Computed values

Compound	Space group	Case	Theory	Remark	Result
Fr2PdF6	Fm-3m	-	PET-MAD-S 1.6 (machine-learned potential)	-	average volume per atom 20.3 A^3/atom
TiAg₈	No. 139	-	PBEsol	-	D(E) averaged from about 0.2 eV below to about 0.2 eV above EF 0.689 states/eV per atom; spin polarization ratio near the Fermi energy 20.96 %; largest on-site spin moment 0.896 μB
Ba₄Cu	No. 43	-	PBEsol	-	formation energy 0.03 eV atom⁻¹
AlHf₂NbO₈	No. 119	(001) in-plane biaxial strain of -1.6%	r²SCAN	-	average volume per atom 11.7 A^3/atom
SrCaCu4O6	P21/m	-	SevenNet-l3i5 (machine-learned potential)	without LO-TO splitting	highest Γ-point phonon frequency 651 cm⁻¹
C₂H₇N₃O₂	No. 2	P = 4 GPa	HSE06+D3	-	theoretical energy gap 4.97 eV
InAlSb₂	No. 186	same cell size and shape as GaAlSb₂	TPSS	-	D(E) averaged from about 0.2 eV below to about 0.2 eV above EF 0.342 states/eV per atom
Mg₂Hf₂Sc	No. 139	-	PBEsol	-	bulk elastic modulus 69 GPa
Mg₃Hg₂SeTe₄	No. 160	-	PBEsol	-	formation energy -0.59 eV atom⁻¹
Ag₁₂Al₅In	No. 189	-	r²SCAN	-	D(E) averaged from about 0.4 eV below to about 0.4 eV above EF 0.260 states/eV per atom
SrCaPt₄Sb₄	No. 99	(001) in-plane biaxial strain of +4.5%	r²SCAN	-	average volume per atom 23.8 A^3/atom
Ta₃Mn₈Mg	No. 156	same cell size and shape as Ta₃Mn₈Zn	GAM	-	D(E) averaged from about 0.4 eV below to about 0.4 eV above EF 1.040 states/eV per atom; spin polarization ratio near the Fermi energy 25.67 %; largest on-site spin moment 1.744 μB
InAl₅P₂As₄	No. 8	-	r²SCAN	-	theoretical smallest direct gap 1.912 eV
LaCrCl₂F₄	No. 139	ferromagnetic (110) planes stacked antiferromagnetically	r²SCAN	-	net magnetic moment μ 0.00 μB/atom
BaBiAsO6	P312	-	mTASK	-	electron band mass 0.70 m_e
HfZrTi₂As₂	No. 63	-	MACE-MPA-0 (machine-learned potential)	-	GH 79.22 GPa; Young's modulus E in the Hill approximation 204.2 GPa; frequency of the highest optical mode at Γ in the computed cell 297.8 cm⁻¹; energy per atom referenced to the I4mm atomic arrangement -0.793 meV atom⁻¹; Poisson's ratio (Voigt–Reuss–Hill average) 0.289; polycrystalline longitudinal elastic wave velocity vl 5.689 km/s
Mn₂Co₃Au₃	No. 47	-	PBEsol	-	formation energy 0.13 eV atom⁻¹
double perovskite Ba₂YSbO₆	No. 225	sheared by +2.25% between the [110] and [001] axes	r²SCAN	-	electron band mass 0.43 m_e
Ag₃ClI₂	No. 44	-	SCAN+rVV10	-	electron band mass 0.21 m_e
K₅AgO₂Se	No. 123	-	WC	without LO-TO splitting	highest Γ-point phonon frequency 544 cm⁻¹
La₂Pt₈NiPd	No. 191	(101̄0) in-plane biaxial strain of +1%	PET-OMAD-S (machine-learned potential)	-	strain energy 2.979 meV atom⁻¹; direction-averaged in-plane stress σip (positive for tension) 2.627 GPa
ZrS₂O₈	No. 12	-	r²SCAN	-	electron band mass 2.13 m_e
Mg₂AgAlTe₄	No. 121	-	GW (G0W0 from HSE06)	-	theoretical smallest direct gap 3.168 eV
Hf2VAl	P4/mmm	-	r²SCAN	-	theoretical energy gap 0.00 eV
CuRhI₆	No. 12	-	r2SCAN+D3(BJ)	-	theoretical energy gap 0.00 eV
W5Cr4	I4/mmm	-	SCAN	-	theoretical energy gap 0.00 eV
Sc₃Ni₂Hg	No. 123	-	MS1	-	D(E) averaged from about 0.2 eV below to about 0.2 eV above EF 0.680 states/eV per atom
NbW₂Mo₄	No. 107	-	WC	-	D(E) averaged from about 0.2 eV below to about 0.2 eV above EF 0.470 states/eV per atom
C15 ZrFe2	Fd-3m	-	BLYP	-	theoretical energy gap 0.00 eV
CaCePd₂As₂	No. 51	uniaxial [001] strain of -2.4%	r²SCAN	-	D(E) averaged from about 0.4 eV below to about 0.4 eV above EF 0.538 states/eV per atom; spin polarization ratio near the Fermi energy 42.27 %; largest on-site spin moment 0.748 μB
La₄SbSe₂S	No. 69	-	WC	-	D(E) averaged from about 0.4 eV below to about 0.4 eV above EF 0.583 states/eV per atom
In3BAs4	Amm2	-	MACE-MPA-0 (machine-learned potential)	-	average volume per atom 25.4 A^3/atom